DFT results

## orthorhombic Mo₂B₃ in Cmcm, (110) surface, Mo termination above Mo and B
r2SCAN results
Δz of surface Mo (positive away from the slab center): -0.33 Å